Ge2BO3Br (P321)
functional: PET-OMAD-S (machine-learned potential)
V/N: 16.5 A^3/atom

rocksalt indium phosphide (No. 225)
functional: LDA
near-Fermi-level density of states (DOS, window half-width ≈ 0.2 eV): 0.515 states/eV per atom
average vF: 7.821 10⁵ m/s